Within DFT-r2SCAN, NbCuZn (P21/m, No. 11) is found to have a plasma frequency of 5.01 eV, an RMS Fermi velocity of 5.22 ×10⁵ m/s, an electrical resistivity times electron MFP of 10.9 ×10⁻¹⁶ Ω m², a minimum plasma frequency of 4.15 eV, a ħω_p (max) of 5.40 eV and a ρλ along the most favorable axis of 9.15 ×10⁻¹⁶ Ω m².
Ta2NbFe9 (R-3m) was studied in DFT-r2SCAN, where its plasma frequency equals 2.65 eV, its RMS Fermi velocity equals 2.30 ×10⁵ m/s, its electrical resistivity times electron MFP equals 18.5 ×10⁻¹⁶ Ω m², its minimum plasma frequency equals 2.11 eV, its ħω_p (max) equals 2.88 eV and its ρλ along the most favorable axis equals 16.3 ×10⁻¹⁶ Ω m².
Within DFT-r2SCAN, Mg2Co3Sb (R-3m, No. 166) is found to have a plasma frequency of 2.51 eV, an RMS Fermi velocity of 2.98 ×10⁵ m/s, an electrical resistivity times electron MFP of 26.6 ×10⁻¹⁶ Ω m², a minimum plasma frequency of 2.17 eV, a ħω_p (max) of 3.07 eV and a ρλ along the most favorable axis of 18.7 ×10⁻¹⁶ Ω m².
Within DFT-r2SCAN, SrAuZn2Si (I4mm, No. 107) is found to have a plasma frequency of 5.54 eV, an RMS Fermi velocity of 8.99 ×10⁵ m/s, an electrical resistivity times electron MFP of 14.9 ×10⁻¹⁶ Ω m², a minimum plasma frequency of 4.90 eV, a ħω_p (max) of 6.62 eV and a ρλ along the most favorable axis of 12.2 ×10⁻¹⁶ Ω m².
Within DFT-r2SCAN, Zr2Sn (P4/nmm, No. 129) is found to have a plasma frequency of 2.80 eV, an RMS Fermi velocity of 3.48 ×10⁵ m/s, an electrical resistivity times electron MFP of 23.5 ×10⁻¹⁶ Ω m², a minimum plasma frequency of 2.23 eV, a ħω_p (max) of 3.05 eV and a ρλ along the most favorable axis of 20.0 ×10⁻¹⁶ Ω m².
Within DFT-r2SCAN, HfCu2Zn3 (P63/mmc, No. 194) is found to have a plasma frequency of 4.88 eV, an RMS Fermi velocity of 6.04 ×10⁵ m/s, an electrical resistivity times electron MFP of 13.8 ×10⁻¹⁶ Ω m², a minimum plasma frequency of 4.08 eV, a ħω_p (max) of 5.23 eV and a ρλ along the most favorable axis of 12.1 ×10⁻¹⁶ Ω m².
Within DFT-r2SCAN, BaMg2AgGa (I4mm, No. 107) is found to have a plasma frequency of 3.61 eV, an RMS Fermi velocity of 4.33 ×10⁵ m/s, an electrical resistivity times electron MFP of 20.4 ×10⁻¹⁶ Ω m², a minimum plasma frequency of 3.25 eV, a ħω_p (max) of 4.23 eV and a ρλ along the most favorable axis of 20.1 ×10⁻¹⁶ Ω m².
TiRhIrCu (Pmmm, No. 47) was studied in DFT-r2SCAN, where its plasma frequency equals 4.27 eV, its RMS Fermi velocity equals 3.44 ×10⁵ m/s, its electrical resistivity times electron MFP equals 10.5 ×10⁻¹⁶ Ω m², its minimum plasma frequency equals 3.24 eV, its ħω_p (max) equals 4.90 eV and its ρλ along the most favorable axis equals 7.85 ×10⁻¹⁶ Ω m².
Within r2SCAN+U, SrAg3Co4O12 (Im-3, No. 204) is found to have a plasma frequency of 2.87 eV, an RMS Fermi velocity of 5.22 ×10⁵ m/s, an electrical resistivity times electron MFP of 31.9 ×10⁻¹⁶ Ω m² and a degree of spin polarization of the current of 100 %.
Sr2LaYSe4 (P2/m, No. 10) was studied in r2SCAN+rVV10, where its plasma frequency equals 3.81 eV, its RMS Fermi velocity equals 6.14 ×10⁵ m/s, its electrical resistivity times electron MFP equals 21.9 ×10⁻¹⁶ Ω m², its minimum plasma frequency equals 3.31 eV, its ħω_p (max) equals 4.15 eV and its ρλ along the most favorable axis equals 19.1 ×10⁻¹⁶ Ω m².
Hf6IrBi2 (P-62m, No. 189) was studied in DFT-r2SCAN, where its plasma frequency equals 3.48 eV, its RMS Fermi velocity equals 4.50 ×10⁵ m/s, its electrical resistivity times electron MFP equals 18.5 ×10⁻¹⁶ Ω m², its minimum plasma frequency equals 1.88 eV, its ħω_p (max) equals 5.40 eV and its ρλ along the most favorable axis equals 7.77 ×10⁻¹⁶ Ω m².
BaLaAu2Zn2 (P-3m1, No. 164) was studied in DFT-r2SCAN, where its plasma frequency equals 4.16 eV, its RMS Fermi velocity equals 5.67 ×10⁵ m/s, its electrical resistivity times electron MFP equals 17.5 ×10⁻¹⁶ Ω m², its minimum plasma frequency equals 2.68 eV, its ħω_p (max) equals 4.72 eV and its ρλ along the most favorable axis equals 13.9 ×10⁻¹⁶ Ω m².